{"formula": "substitutional nitrogen (N_O) near the interface in an amorphous Al2O3-on-InGaZn4O7 stack, both layers amorphous", "case": "2.3 Å into the amorphous Al2O3 from interface 1, at a site bonded to 4 Al", "xc": "HSE06 hybrid DFT", "remark": "one site in one model; a metastable level; includes a wider rearrangement of the stack; not converged with the cell's size; its depth differs with its charge; this method missed its lab check; includes rebonding", "vertical defect level above the valence band edge of amorphous InGaZn4O7, charge state +2 to +3 [eV]": -0.19, "lattice relaxation energy following the vertical +2 → +3 transition [eV]": 2.46, "mass-weighted displacement ΔQ between charge states +3 and +2 [amu^½ Å]": 26.6}